r2SCAN+rVV10 on rescaled PBEsol geometries predicts that the step along [001] on the (110) surface of Rh in Fm-3m (no reconstruction, monolayer-high, from the (650) vicinal surface with 14.7 Å wide terraces) (remark: run without spin, though a magnetic state lies lower; rough, as it depends on the slab's thickness; such dipoles came out smaller than the few measured ones) has a step-edge dipole p_step per unit cell along the step (positive if the work function drops) of 0.040 D. r2SCAN + Kubo-Greenwood on PBEsol geometries gives randomly placed Pt atoms on Mo sites in Mo in Im-3m (12.0 per 100 lattice sites, atoms at rest, averaged over directions) a ρ0 of 55.7 μΩ cm and a residual resistivity per unit defect concentration of 4.6 μΩ cm per % of sites. harmonic transition-state theory on r2SCAN+rVV10//rev-vdW-DF2 gives the reaction HfCpNCl* → HfNCl* + (Cp)* on Hf/N-terminated HfN(100) (remark: the same calculation in rev-vdW-DF2 missed its lab check on barriers; the saddle has no imaginary mode on a rigid slab; close to its periodic image, so may depend on the cell's size; the barrier may be too low, as DFT didn't follow the whole path; DFT didn't follow the whole path) a log10(k1/s⁻¹), forward step, T = 200 °C of -2.3, a log10(k1/s⁻¹), forward step, T = 300 °C of 0.4, a log10(k1/s⁻¹), forward step, T = 400 °C of 2.3 and a log10(k_rev/s⁻¹) at 300 °C, per site at unit coverages of 3.0. DFT-HSE06 predicts that Ti on Al's site with added H near the interface of amorphous Al2O3 on amorphous InGaZnO4 (1.3 Å into the amorphous Al2O3 from interface 1) (remark: one site in one model; not checked against measurements) has a binding energy of H relative to a free H atom (positive if bound), charge state 0 before and after binding of 1.16 eV. DFT-r2SCAN gives Sn on Ga's site with added H near the interface of amorphous HfO2 on amorphous InGaZnO4 (1.2 Å into the amorphous InGaZnO4 from interface 1) (remark: one site in one model; includes a wider rearrangement of the stack; an unsure charge correction; not checked against measurements) an energy change on passivation, atoms exchanged with H2 molecules, Fermi level at midgap of amorphous InGaZnO4 (negative if exothermic) of -1.62 eV. PBEsol on rescaled r2SCAN geometries gives an additional Br atom in a-Ti35Si22N43 (averaged over cells, excluding ZPE) (remark: not checked against measurements; a site's energy may be too low, if the glass itself settled; a saddle's energy may be too low, if the glass itself settled; a most stable site has a host atom moved to another place, and a lower one may have been missed; leaves out a cell with no converged saddle; for H in metallic glasses such barriers are mostly above the measured ones; a learned potential made the glass) a diffusion barrier of 4.85 eV. DFT-r2SCAN gives Re on Ti's site in amorphous TiB2 (mean over sites) (remark: a learned potential made the glass) a QTAIM charge of Re of 0.16 e, a volume of the Bader basin of Re of 15.9 Å³, a μ(Re) of 0 μB and a shortest interatomic distance from Re of 2.21 Å. rev-vdW-DF2 predicts that the cyclo[CH(SiCl2)CHCHCHCH](ad) → C5H5(ad) + SiCl2(ad) reaction on the Si termination of HfSi(210) (unit cell with b < c < a) has a length of the breaking Si-C bond in the transition state of 2.96 Å, an abs(ν_imag) at the TS, rigid slab of 46 cm-1, a net Bader charge of the adsorbate at the transition state of -1.12 e and a ZPVE correction to the forward barrier height of -0.03 eV. HSE06 ΔSCF on r2SCAN+rVV10 geometries predicts that a surface Ge atom (bonded to 3 Ge, and to O of the adsorbate; 0.4 Å below the adsorbate-free surface's top heavy atom) beside the adsorbed product of the step MeOH → OMe* + H* (MeOH dissociates at a bond to H) on clean Ge(100)-p(2×2) with buckled dimers (0.78 nm⁻² coverage) (remark: a 3p hole stands in for the 3d one; the product may have lower forms) has a Ge 3d5/2 binding energy (referenced to the vacuum level of the adsorbate-free surface, calibrated to one measured line) of 34.37 eV and a ΔBE(Ge 3d5/2) vs. the substrate peak of 0.55 eV. harmonic transition-state theory on RPBE//rev-vdW-DF2 gives the reaction HCOOH* → HCO* + OH* on Ru(0001) precovered with 5.9 CO per nm² (1.02 nm² cell) (remark: an adsorbed state may be short-lived) a log10(k_rev/s⁻¹) at 300 °C, per site at unit coverages of 6.6. RPBE//rev-vdW-DF2 gives the surface reaction Ta(CH3OH)(CH3O)3N* → Ta(CH3O)3N* + CH3OH* on the N termination of ε-phase TaN(10-11) (remark: the top lies below the separated reactants or products) an Ea from the adsorbed reactant of -0.05 eV. LAK with a full core hole on r2SCAN geometries predicts that an O atom (neighbours Ga at 1.84 Å (which has 4 O), Zn at 1.95 Å (4 O), Zn at 1.97 Å (5 O), Zn at 2.35 Å (5 O)) in amorphous In-Ga-Zn oxide (In:Ga:Zn = 1:3:6) (defect-free, quenched sample 5, 1 eV broadening, energy scale calibrated to ZnO's measured peak) (remark: not checked against measurements; a learned potential made the glass) has an O K-edge XANES peak height (absolute cross section, peak 1 of 3) of 1.54 Mb, an O K-edge XAS intensity at the top of peak 2 of 3 (as a cross section) of 0.47 Mb and a maximum cross-section of the 3rd of 3 peaks in the O K-edge absorption spectrum of 0.36 Mb. RPBE//rev-vdW-DF2 predicts that the surface reaction Al(N(CH3)2)(C5H4C2H5)(ad) → Al(C5H4C2H5)(ad) + N(CH3)2(ad) on Al/Ru-terminated RuAl (110) (remark: an adsorbate's ring lies on the surface, and has nearly left its metal) has an Ea from the adsorbed reactant of 0.72 eV. DFT-HSE06 gives a Hf-on-Mg substitution in MgZn3Se4 in P-43m (chemically ordered alloy) (remark: a further charge may be stable) a q_max (stable charge states) of 2 e and a lower end of the stable charge-state range of 0.00 e. DFT-r2SCAN predicts that a Sn-on-Ir substitution in IrAl in Pm-3m (remark: not checked against measurements; the ideal crystal is unstable in this method; may not be converged with the cell's size) has a solution energy of Sn relative to bulk Sn and bulk Ir of 5.02 eV. RPBE at r2SCAN's lattice gives C on O's site next to Sr on Hf's site in HfZrO4 in Pc (polar orthorhombic phase, Hf and Zr in alternate (001) planes, charge -2, at a 4-fold site of O, C1 symmetry) a length of the defect's C-O bond of 1.565 Å. HSE06 (relaxed in HSE06) gives an O vacancy holding one H in amorphous Sn-Zn oxide (Sn:Zn = 1:1) (remark: a learned potential made the glass; not checked against measurements; in r2SCAN it would probably ionise first at some sites) an inter-site standard deviation of the lowest single-step barrier, metal-bound H to hydroxyl, charge +1 of 0.37 eV. ωB97M-V with measured sublimation enthalpies predicts that the reaction CoCp2(g) + CH3CH2OH(g) → Co(s) + 2 CpH(g) + CH3CHO(g) (remark: this method missed its lab check) has a reaction enthalpy at 298 K of -0.04 eV. PBEsol on HSE06 geometries gives a Si-on-Zr substitution paired with a Cl-on-O substitution in monoclinic ZrO2 in P2_1/c (charge 0, spin 1/2, on the O site with 3 Zr at a mean 2.09 Å, about C1 symmetry, nucleus: Zr with 6 O at 2.11 to 2.30 Å and 1 Cl at 2.54 Å, with the most spin) (remark: hardly checked against measurements for such a metal; this charge is never the stable one; much of the isotropic part may be the PAW potential's error; the isotropic part is numerically unsure by about 3 MHz; the orbital term is left out, and may be large; the isotropic part lacks core polarization) a ⁹¹Zr isotropic hyperfine coupling constant of 34.0 MHz. binary-encounter-Bethe (BEB) theory on Hartree-Fock orbitals with an ωB97M-V threshold gives gaseous Cu(thd)2 (name: bis(2,2,6,6-tetramethyl-3,5-heptanedionato)copper) (remark: not checked against measurements) a kiz (Maxwellian, Te = 2 eV) of 1e-15 m³/s, a kiz (Maxwellian, Te = 3 eV) of 8.6e-15 m³/s, a kiz (Maxwellian, Te = 5 eV) of 6.2e-14 m³/s and a kiz (Maxwellian, Te = 10 eV) of 3.6e-13 m³/s. RPBE on r2SCAN geometries predicts that a Ge-on-Al substitution in Mo3Al in Pm-3n (remark: not checked against measurements) has a solution energy of Ge relative to bulk Ge and bulk Al of 0.32 eV. r2SCAN on HSE06 geometries predicts that a Pt-on-Al substitution in 2H-AlN (charge 0, spin 3/2, about C3v symmetry, nucleus: N with 4 Al at 1.89 to 1.91 Å, 3.11 Å from the atom with the most spin) (remark: in a test radical the isotropic part was over 25% off the all-electron value) has an a_iso(¹⁴N) of 2.38 MHz and a dipolar hyperfine coupling T of ¹⁴N (A∥ = A_iso + 2T) of 0.51 MHz. binary-encounter-Bethe (BEB) theory on G0W0 levels//ωB97X-D3(BJ) gives gaseous ReCl4 (name: rhenium tetrachloride) (remark: not checked against measurements) a 10 eV total electron ionisation (EI) cross-section of 0.126 Å², a 12 eV total electron ionisation (EI) cross-section of 0.553 Å², a 15 eV total electron ionisation (EI) cross-section of 2.76 Å², a 20 eV total electron ionisation (EI) cross-section of 7.54 Å², a 30 eV total electron ionisation (EI) cross-section of 13.6 Å² and a 50 eV total electron ionisation (EI) cross-section of 18.1 Å². PBEsol on HSE06 geometries predicts that a Tc-on-Ti substitution in tetragonal SrTiO3 (charge +2, spin 1/2, about C1 symmetry, nucleus: Tc with 6 O at 1.82 to 1.98 Å, part of the defect and with the most spin) (remark: some of the distortion may be the host's own) has a net spin within the atom's Voronoi cell of 0.591 electrons.